Simulation summary

Calculations on tantalum oxydichloride (C2/m, no. 12) with r2SCAN+rVV10 yield a density of 5.59 g/cm³, an energy above competing phases of -10 meV/atom and a cohesive energy of 5.61 eV/atom.
Calculations on KMnCrS4 (P2_1/m, no. 11) with GGA-PBE yield an energy of formation of -0.86 eV/atom.
With r2SCAN+rVV10, we obtain for CsAc2CuSe4 (P2_1/m, no. 11) a volume of 33.0 Å³/atom.
Calculations on diantimony trisulfide (Pnn2, no. 34) with HSE yield a theoretical band gap of 2.06 eV. Experiment gives Sb2S3 (antimonite, Pnma) a band gap of 1.7 eV.